Compound & Theory & Lowest-energy charge state for a mid-gap Fermi level [e] \\
\hline
an adatom of Cs on free-standing monolayer 2H-WSe2 & r2SCAN+rVV10 & 1 \\